formula, symmetry, theory, result
PbTe, "Cmcm, #63", r²SCAN+rVV10, valence-band density-of-states effective mass 0.99 m₀; effective density of states in the valence band at 300 K 2.5e+19 cm⁻³; energy spacing of the two uppermost valence bands 0.08 eV
VAlCl6, "C2/c, #15", r²SCAN+U+rVV10, valence-band density-of-states effective mass 6.6 m₀; effective density of states in the valence band at 300 K 4.2e+20 cm⁻³; separation of the two highest valence bands in the VBM spin channel 0.00 eV
CrPTeS3, "C2/m, #12", r²SCAN+rVV10, valence-band density-of-states effective mass 0.97 m₀; effective density of states in the valence band at 300 K 2.4e+19 cm⁻³; separation of the two highest valence bands in the VBM spin channel 0.13 eV
ZrS3, "Cmcm, #63", r²SCAN+rVV10, valence-band density-of-states effective mass 2.9 m₀; effective density of states in the valence band at 300 K 1.2e+20 cm⁻³; energy spacing of the two uppermost valence bands 0.06 eV